Computed values

- clean rutile SnO2(110), ordered monolayer of the carboxylic acid C12H24O2 (R-COOH → RCOO* + H*, R = undecyl, H* on a surface anion), 2.33 molecules/nm², 1 per cell: rev-vdW-DF2 (remark: this kind of calculation missed its lab check; sensitive to the slab's thickness; such changes were mostly too negative) change in work function on coating (the step in the vacuum level, with no band bending) -1.98 eV
- α-aluminum(III) oxide, La incorporated on the Al sublattice paired with Ge incorporated on the Al sublattice (La_{Al}–Ge_{Al}), charge 0, spin 1/2, about C1 symmetry, nucleus: O with 3 Al at 1.84 to 1.96 Å and 1 Ge at 1.94 Å, 1.94 Å from the atom with the most spin: HSE06 (remark: this charge is never the stable one) isotropic ¹⁷O hyperfine coupling a -141 MHz, axial ¹⁷O hyperfine coupling b (A∥ = a + 2b) -23.3 MHz, quadrupole coupling eQVzz/h of ¹⁷O 2.48 MHz, field-gradient asymmetry η 0.81, net spin on the atom (in its Voronoi cell) 0.138 electrons, net s spin on the atom (in its PAW sphere) 0.016 electrons
- monoclinic HfO2 in P21/c, Al on Hf's site next to Sc on Hf's site, charge -1, spin 1/2, about C1 symmetry, nucleus: Al with 6 O at 1.84 to 2.18 Å, part of the defect, 1.87 Å from the atom with the most spin: DD-PBE0 on HSE06 geometries (remark: this charge is never the stable one) quadrupole coupling eQVzz/h of ²⁷Al -4.34 MHz, net spin on the atom (in its Voronoi cell) -0.005 electrons
- hafnium zirconate in Pc, Y incorporated on the Zr sublattice paired with C incorporated on the O sublattice (Y_{Zr}–C_{O}), polar orthorhombic phase, Hf and Zr in alternate (001) planes, charge +2, spin 1/2, on the O site with 2 Hf and 2 Zr at a mean 2.19 Å, about C1 symmetry, nucleus: Zr with 6 O at 2.06 to 2.19 Å and 1 C at 2.34 Å, 2.34 Å from the atom with the most spin: DD-PBE0 on HSE06 geometries (remark: the isotropic part lacks core polarization) axial ⁹¹Zr hyperfine coupling b (A∥ = a + 2b) -5.25 MHz
- interstitial H near the Si(001)/Al2O3 interface, 0.2 Å into the amorphous Al2O3 from interface 1, the upper (001) face of Si against Al2O3, bonded to 1 O at charge +1, bonded to 1 Si at charge -1, Fermi level at the VBM of Si, against H2 molecules: r2SCAN (remark: one site in one model; includes a wider rearrangement of the stack; not converged with the cell's size; its depth differs with its charge; not checked against measurements) formation energy (charge +1) 0.15 eV
- amorphous Ga-Zn oxide (Ga:Zn = 1:1), Zn atom (bonded to 3 O; 3.67 Å from the defect) at an O vacancy (charge 0; the missing O was bonded to 2 Ga and 1 Zn; nearest metals Ga at 1.5 Å, Ga at 1.6 Å, Zn at 2.3 Å, Zn at 3.3 Å and Ga at 3.6 Å): r2SCAN (remark: not checked against measurements; a learned potential made the glass; with the core hole its sign may differ) initial-state Zn 1s binding-energy shift (relative to its element's mean in the defect-free film) 0.67 eV, initial-state Zn 1s binding-energy shift (relative to the same atom without the defect) 0.09 eV
- one magnesium atom incorporated substitutionally on the titanium sublattice 1.3 Å beneath the C49-TiSi2(021) surface terminated by silicon, cell axes a < c < b, Mg moves off the lattice site on relaxation: BEEF-vdW on rescaled rev-vdW-DF2 geometries (remark: the same calculation in rev-vdW-DF2 missed its lab check on pure metals; the real surface would probably be partly covered by its own adatoms) substitution energy (Mg taken from solid Mg, Ti returned to solid Ti) 1.85 eV, segregation energy (from the like site 4.5 Å deep, negative if this site is favored) -1.08 eV
- P_C with added H near the interface of SiO2 on the 4H polytype of SiC, (11-20) face, depth 2.1 Å in 4H-SiC, interface 1: r2SCAN (remark: one site in one model; this method missed its lab check) C-H bond length (charge state 0) 1.083 Å, harmonic C-H stretch wavenumber (charge state 0) 3092 cm-1, anharmonic C-H stretch wavenumber (charge state 0) 2960 cm-1, harmonic C-D stretch wavenumber (charge state 0) 2270 cm-1, anharmonic C-D stretch wavenumber (charge state 0) 2199 cm-1
- interstitial Zn in amorphous Ti42Si8N50, relaxation started from the biggest holes in the network, averaged over sites: r2SCAN (remark: not checked against measurements; a learned potential made the glass; the glass settled further at some sites) solution energy (against bulk Zn) 0.60 eV
- SiO2 (amorphous, OH surface density 4.1/nm²), etch step (*O)SiF3 + HF(g) + iPrOH(g) → *OH + CH3(CH(CH3)(OH))(g) + SiF4(g) (HF breaking the last Si-O back bond, with iPrOH as the proton's relay; once the site has reacted with 2 HF), Si site with initial Si-F bond lengths of 1.56, 1.57 and 1.57 Å and Si-O of 1.60 Å, cleavage of the 1.60 Å bond, 1.45 nm² surface cell: r²SCAN+rVV10 (remark: one patch of a glass that a learned potential made; one site of one small amorphous model; the surface is metastable, as it has a lower form) zero-point correction to the co-adsorption energy of both molecules before reaction 0.13 eV, zero-point correction to the reaction energy (from the separated reactants to the separated products) 0.07 eV
- bare TiN(100) surface, C atom (in C4H12NSi; bonded to 3 H and C; one of 3 alike) of the adsorbed product of the step SiH2(NHtBu)2 → SiH2(NHtBu)* + NHtBu*, surface coverage 0.86 nm⁻²: r²SCAN on r²SCAN+rVV10 geometries (remark: the program warned about the relaxation's electronic state; the product may have lower forms; the hole is probably overscreened in this small cell) Bader charge of C (with the core hole, counting its charge) -1.12 e, adsorbate's gain of Bader electrons with the core hole (which overstates the charge transfer) 0.63
- trinickel silicide in Pm-3m, vacancy-mediated migration of Mo, at a Ni lattice site with a paired Ni vacancy, rich limits bounded by the pure elements or by spontaneously forming vacancies, no competing compounds included: optB86b-vdW on r²SCAN geometries (remark: the same calculation in r2SCAN missed its lab check; an upper bound; diffusion in real samples may be far faster) activation energy of diffusion with equilibrium vacancies (Ni-rich) 2.27 eV, activation energy of diffusion with equilibrium vacancies (Si-rich) 1.67 eV
- amorphous In-Ga oxide (In:Ga = 1:1), O atom (bonded to 1 In and 2 Ga; 2.50 Å from the defect) at an O vacancy holding one H (charge -1; as H on metal; the missing O was bonded to 2 In and 1 Ga; nearest metals Ga at 1.5 Å, In at 1.8 Å, In at 2.3 Å, Ga at 3.0 Å and Ga at 3.3 Å): HSE06 on r²SCAN geometries (remark: such values missed their lab check; a learned potential made the glass; it may ionize in a larger cell; metals trap two of the electrons, and in HSE06 such forms are almost never as stable as charge +1) quadrupole coupling C_Q of ¹⁷O 5.52 MHz
- zirconium disilicide in Cmcm, F interstitial (F_{i}), F absorbed from F2 gas into its preferred site, coordinated to 1 Si and 1 Zr: r²SCAN+rVV10 on rescaled r²SCAN geometries (remark: not checked against measurements) solution energy (without zero-point energy) -0.97 eV, solution energy (with zero-point energy from r2SCAN) -0.93 eV
- c-CCCH2CH2CCCH2CH/Ir(100): rev-vdW-DF2 (remark: this method missed its lab check) formation energy (against CH4(g) and H2(g)) 6.33 eV
- W(110), with half a layer of O in threefold hollows (2×1), after adsorbing 14.2 F per nm², 1.13 nm² cell: r²SCAN+rVV10 (remark: a rebuilt layer, which a real surface needn't reach; from a provisional projection) mean F-W ICOHP (added F bonded to 1 W) -6.81 eV, mean F-W bond order ICOBI (added F bonded to 1 W) 0.81
- P42/nmc tetragonal HfO2 containing 6.25% magnesium and 6.25% tungsten on the metal sites, σ = 0, single SQS configuration, Hf28Mg2W2O64: r²SCAN+rVV10 (remark: the tetragonal cell is distorted, and is tetragonal only on average) effective coordination number of Mg 5.4, mean bond length of Mg 2.105 Å, effective coordination number of Hf 6.4, mean bond length of Hf 2.123 Å, effective coordination number of W 5.1, mean bond length of W 1.880 Å
- amorphous HfSiO4, reaction Si-O + NH3 → Si-NH2 + H-O of one molecule with one Si-O bond, lowest found in a search over such bonds: r²SCAN+rVV10 (remark: this method missed its lab check on reaction energies; a learned potential made the glass; the search is unsure in glasses with a metal) reaction energy (from the free gas and the empty glass, negative if favourable) -0.66 eV
- (111) surface of germanium with every outermost atom terminated by a single hydrogen atom, etch step (*Ge)GeCl3 + HF(g) + H2O(g) → *GeH + GeCl3F(g) + H2O(g) (HF breaking the last Ge-Ge back bond, with H2O as the proton's relay), 1.25 nm² surface cell: r²SCAN+rVV10 (remark: its k-points omit Γ, so the gap may be too wide) lowest unoccupied level of the slab (after the step, with any gaseous product gone, relative to vacuum) -3.20 eV
- carbon in Fd-3m, vacancy paired with a Ge substitutional (V_{C}–Ge_{C}), charge -1, spin 1/2, about C2h symmetry, nucleus: C with 4 C at 1.53 to 1.55 Å, 2.44 Å from the atom with the most spin, mean of 4 alike: DD-PBE0 on HSE06 geometries isotropic ¹³C hyperfine coupling a 6.81 MHz, axial ¹³C hyperfine coupling b (A∥ = a + 2b) 1.81 MHz, net spin on the atom (in its Voronoi cell) 0.012 electrons
- Au in Fm-3m, Mg on Au's site at the 1/2⟨110⟩ 60° dislocation, Burgers vector 1/2⟨110⟩, line along ⟨110⟩, glide plane (111), one defect per 8.7 Å of line: RPBE on PBEsol geometries (remark: the same calculation in r2SCAN missed its lab check in other metals) binding energy to the dislocation (positive if they attract) 0.01 eV
- interstitial O defect in the near-interface region of an amorphous HfO2/monolayer MoS2 stack, 0.2 Å into the monolayer MoS2 from interface 2, bonded to 1 Hf + 1 S at charge 0, bonded to 1 H + 2 Hf at charge -2, Fermi level at the VBM of monolayer MoS2, against O2 molecules: r²SCAN+rVV10 (remark: one site in one model; the defect moves or rebonds away from this site; its depth differs with its charge; not checked against measurements) formation energy (charge -2) 2.07 eV
- BN in F-43m, Si on B's site next to a vacancy of B, charge -1, spin 1/2, about Cs symmetry, nucleus: N with 2 B at 1.47 Å and 1 Si at 1.62 Å, 2.64 Å from the atom with the most spin: PBEsol on HSE06 geometries isotropic ¹⁴N hyperfine coupling a 1.81 MHz, axial ¹⁴N hyperfine coupling b (A∥ = a + 2b) 1.40 MHz, quadrupole coupling eQVzz/h of ¹⁴N -2.43 MHz, net spin on the atom (in its Voronoi cell) 0.025 electrons
- amorphous In-Ga-Zn oxide (In:Ga:Zn = 1:4:1), O atom (bonded to 3 Ga; 3.20 Å from the defect) at interstitial H (charge +1; as a hydroxyl; nearest metals Zn at 2.4 Å, Ga at 2.6 Å, In at 2.7 Å, Ga at 2.9 Å and Ga at 3.3 Å): HSE06 on r²SCAN geometries (remark: such values missed their lab check; a learned potential made the glass) quadrupole coupling C_Q of ¹⁷O 4.10 MHz
- gaseous MgCp(tBu), name: (tert-butyl)(cyclopentadienyl)magnesium: binary-encounter-Bethe (BEB) theory on Hartree-Fock orbitals with an ωB97M-V threshold (remark: not checked against measurements) electron energy at the peak of the ionization cross section 70 eV
- outward N diffusion at IrAl(110) (Al/Ir termination), adsorbed nitrogen at 5.9 atoms per nm² (3 per cell), only the most loosely bound atom below the surface, moving from its most favorable site between 2.15 and 4.3 Å deep to the most favorable one at most 2.15 Å deep: rev-vdW-DF2 + harmonic transition-state theory (remark: not checked against measurements; the layer reconstructs the surface, and other reconstructions may be lower; a whole plane shifted sideways, so it may depend on the slab's size) log10 of the rate constant in s⁻¹ (200 °C) 2.4, log10 of the rate constant in s⁻¹ (300 °C) 4.2, log10 of the rate constant in s⁻¹ (400 °C) 5.5
- InGaZnO4 (amorphous, quench rate = 270 K/ps), O atom (bonded to 1 In and 2 Ga; 3.00 Å from the defect) at interstitial H (charge +1; as a hydroxyl; nearest metals Ga at 2.4 Å, Zn at 2.5 Å, Ga at 3.2 Å, Ga at 3.3 Å and In at 3.4 Å): r2SCAN (remark: not checked against measurements; a learned potential made the glass; without the cell's charged background, about 0.2 eV higher per unit of positive charge; with the core hole its sign may differ) initial-state O 1s binding-energy shift (relative to its element's mean in the defect-free film) 0.79 eV, initial-state O 1s binding-energy shift (relative to the same atom without the defect) 0.18 eV
- As2Se3 glass, reaction As-As + HF → As-F + H-As of one molecule with one As-As bond, one 2.52 Å bond taken as representative, with the attacked As bonded to 2 Se and 1 As and the leaving As bonded to 2 Se and 1 As at angles of 93° and 106° to the bond: rev-vdW-DF2 on r²SCAN+rVV10 geometries (remark: not checked against measurements; a learned potential made the glass) energy of the molecule beside the bond before it reacts (relative to the free gas and the empty glass) -0.04 eV
- rhombohedral InGaZnO4 (R3m) with P substituting for 11.1% of the In (1.4×10²¹ dopants per cm³), crystal with Ga and Zn in separate layers, periodic array of neutral dopants, at the undoped r2SCAN lattice, second-lowest competing form, site symmetry m: r2SCAN (remark: not checked against measurements) energy relative to the preferred form with site symmetry m 0.22 eV, mean nearest-neighbor distance of P 2.168 Å, shortest nearest-neighbor distance of P 1.704 Å, longest nearest-neighbor distance of P 2.635 Å, displacement of P from the lattice site 0.32 Å
- otherwise hydrogen-covered silicon (110) face, band of the Si-H stretch of SiH bonded to three Si (4 modes per cell) at the reacting site after the step BCl3(g) → BCl2* + Cl* (at two bonded surface atoms (bare Si and bare Si)), cell area 1.3 nm²: PBEsol (remark: not checked against measurements; the product may have lower forms) infrared intensity (per cell, field normal to the surface) 13 km/mol
- amorphous oxide of In and Zn in the atomic ratio 1:1, O atom (bonded to 2 In and 2 Zn; 2.68 Å from the defect) at interstitial H (charge -1; as a hydroxyl; nearest metals Zn at 2.3 Å, In at 2.5 Å, Zn at 2.5 Å, Zn at 2.7 Å and In at 3.0 Å): LAK on r²SCAN geometries (remark: such values missed their lab check; a learned potential made the glass; it may ionize in a larger cell; metals trap two of the electrons, and in HSE06 such forms are almost never as stable as charge +1; includes a lasting rearrangement of the glass) quadrupole coupling C_Q of ¹⁷O 2.29 MHz
- RuCp2 adsorbed on bare zinc-blende ZnS(110), coverage 0.82 per nm², intact: r²SCAN+rVV10 (remark: this method missed its lab check) adsorption energy (negative if bound) -0.71 eV